Calculations on the (010) facet of PbYBiZrO6 in P2/c with r2SCAN+rVV10 yield a specific surface energy of 0.2 J/m2.
With DFT-r2SCAN, we obtain for the (20-3) facet of Sc9Ti4N14 in P-1 a specific surface energy of 1.3 J/m2.
With DFT-r2SCAN, we obtain for the (311) facet of BeCdAs4 in F222 (remark: may be polar) a specific surface energy of 0.5 J/m2.
Calculations on the (10-17) facet of ordered SbAsTe2.5S0.5 in R3m with r2SCAN+rVV10 (remark: perhaps lowered by a distortion) yield a specific surface energy of 0.3 J/m2.
With r2SCAN+rVV10, we obtain for the (201) facet of Li16Cu3Ag4AuSb8 in P-4m2 a specific surface energy of 0.7 J/m2.
With r2SCAN+rVV10, we obtain for the (12-31) facet of selenious anhydride in P63/m a specific surface energy of 0.4 J/m2.
Calculations on the (001) surface of Zr3O2 in Amm2 with DFT-PBEsol yield a specific surface energy of 1.8 J/m2.
With r2SCAN+rVV10, we obtain for the (100) surface of NaAu4Ga2 in P21/c a specific surface energy of 0.9 J/m2.
With DFT-r2SCAN, we obtain for the (01-12) facet of OsPt7BeSi3 in R3m a specific surface energy of 1.9 J/m2.
Calculations on the (0001) facet of KNbS2 in P63/mmc with DFT-r2SCAN yield a specific surface energy of 0.5 J/m2.
With DFT-r2SCAN, we obtain for the (010) facet of marcasite-type ruthenium ditelluride a specific surface energy of 1.0 J/m2.
With DFT-r2SCAN, we obtain for the (221) surface of SrCaNi2H6 in Fm-3m (no spin) a specific surface energy of 0.9 J/m2.
Calculations on the (100) facet of (NO2)W2F13 in P-1 with r2SCAN+rVV10 (remark: may be polar) yield a specific surface energy of 0.3 J/m2.
With DFT-r2SCAN, we obtain for the (01-12) facet of W5B4C3 in R3m a specific surface energy of 3.3 J/m2.
With DFT-r2SCAN, we obtain for the (001) surface of CsSnBi in Pnma a specific surface energy of 0.1 J/m2.
With DFT-r2SCAN, we obtain for the (100) facet of argentic oxide in Pm-3n a specific surface energy of 0.7 J/m2.
With r2SCAN+D4, we obtain for the (0001) facet of CdI2-type germanium ditelluride a specific surface energy of 0.1 J/m2.
With r2SCAN+rVV10, we obtain for the (210) facet of Cs2NaSbF6 in Fm-3m (remark: perhaps lowered by a distortion) a specific surface energy of 0.2 J/m2.
With DFT-r2SCAN, we obtain for the (001) surface of Cu6AlSi in Pmm2 a specific surface energy of 1.2 J/m2.
With DFT-r2SCAN, we obtain for the (011) surface of Cs3VSe4 in Pnma a specific surface energy of 0.2 J/m2.
With r2SCAN+rVV10, we obtain for the (10-1) facet of P4O6Se in P21/c a specific surface energy of 0.1 J/m2.
Calculations on the (011) surface of Zn3TiVN5 in P21 with DFT-r2SCAN yield a specific surface energy of 1.6 J/m2.
Calculations on the (110) facet of NaAg2TaSeS3 in Pmn21 with r2SCAN+rVV10 yield a specific surface energy of 0.3 J/m2.
Calculations on the (130) surface of ScTi4C4O in P42/m with DFT-r2SCAN yield a specific surface energy of 1.8 J/m2.
Measurements on TiO2 (rutile, P42/mnm) find a mean surface energy of 2.2 J/m² (anhydrous surface). With DFT-r2SCAN, we obtain for the (221) facet of columbite titanium(IV) oxide a specific surface energy of 1.2 J/m2.
Calculations on the (30-32) facet of HfIrSn in P-62m with DFT-r2SCAN yield a specific surface energy of 1.5 J/m2.
Calculations on the (11-20) facet of ordered AlSb0.8P0.2 in R3m with r2SCAN+rVV10 yield a specific surface energy of 0.7 J/m2.
With DFT-r2SCAN, we obtain for the (10-17) facet of Ge4SbPTe4 in R3m a specific surface energy of 0.3 J/m2.
With DFT-r2SCAN, we obtain for the (001) facet of orthorhombic dicalcium silicide a specific surface energy of 0.7 J/m2.
With r2SCAN+rVV10, we obtain for the (110) facet of nitryl fluoride in Cmcm a specific surface energy of 0.1 J/m2.
Calculations on the (501) facet of ScZr4Os5 in P4/m with DFT-r2SCAN yield a specific surface energy of 2.8 J/m2.
Calculations on the (311) facet of Zr2Co6B in Fm-3m with DFT-r2SCAN yield a specific surface energy of 2.6 J/m2.